First-principles data

hybrid DFT (HSE06) run on monoclinic hafnium oxide, Lu-on-Hf substitution adjacent to a Mg-on-Hf substitution (remark: the host may rearrange around Lu_Hf–Mg_Hf(+2)) finished: magnetic moment (q = +2) = 3 μ_B